Computed values

According to HSE06, SrPtGe3 (I4mm) (at 5 GPa) has a volume of 19.5 Å³ per atom.
At the r2SCAN+rVV10 level, Ti3VO6 (R3) shows a volume of 10.2 Å³ per atom.
At the r2SCAN level, Sr2Cu (Pnnm) shows a volume of 40.3 Å³ per atom.
According to r2SCAN, InAl3N3P (Pm) ((001) biaxial strain, ε = -2.25%) has a volume of 13.3 Å³ per atom.